PBEsol on HSE06 geometries gives Sb on Ga's site in beta-Ga2O3 (space group C2/m) (charge +1, spin 1/2, on the Ga site with 6 O at a mean 2.00 Å, about Cs symmetry, nucleus: Sb with 6 O at 2.05 to 2.17 Å, part of the defect and with the most spin) (remark: this charge is never the stable one) a ¹²¹Sb nuclear quadrupole coupling constant of -46.3 MHz and an integrated spin magnetization in the atom's Voronoi volume of 0.225 electrons.